Simulation summary

1. monoclinic calcium magnesium fluoride (CaMg₂F₆) (C2/m): r²SCAN bulk modulus K 72 GPa
2. cubic La₃SbO (Pm3̄m): r2SCAN+rVV10 bulk modulus K 82 GPa
3. hexagonal zirconium titanium silicide (Zr₃Ti₂Si₃) (P6₃/mcm): r²SCAN bulk modulus K 139 GPa
4. rhombohedral ZnAlAsSe (R3m): r²SCAN bulk modulus K 70 GPa
5. Nd3Bi2Se (P-3m1): r2SCAN+rVV10 bulk modulus K 64 GPa
6. Na3Pt7B2 (R-3m): r²SCAN bulk modulus K 136 GPa
7. orthorhombic CuAlSeS (I2₁2₁2₁): r²SCAN bulk modulus K 80 GPa
8. trigonal intermetallic Pt₈Au (P3̄m1): r2SCAN+rVV10 bulk modulus K 264 GPa
9. orthorhombic thorium platinum carbide (Th₆PtC₄) (Cmcm): r2SCAN+rVV10 bulk modulus K 114 GPa
10. orthorhombic calcium mercury oxide (Ca₃HgO₄) (Pmmn): r2SCAN+rVV10 bulk modulus K 97 GPa
11. orthorhombic strontium iridium arsenide (SrIrAs₂) (Cmcm): r²SCAN bulk modulus K 91 GPa
12. LiCu (Fd-3m): r²SCAN bulk modulus K 61 GPa
13. tetragonal intermetallic ZrCuSn₂ (P4/nmm): r²SCAN bulk modulus K 101 GPa
14. trigonal magnesium cadmium sulfide (Mg₅CdS₆) (P31m): r²SCAN bulk modulus K 60 GPa
15. orthorhombic intermetallic Sr₂Pt₃ (Cmce): r²SCAN bulk modulus K 90 GPa
16. orthorhombic magnesium hafnium nitride (MgHf₂N₃) (Immm): r²SCAN bulk modulus K 237 GPa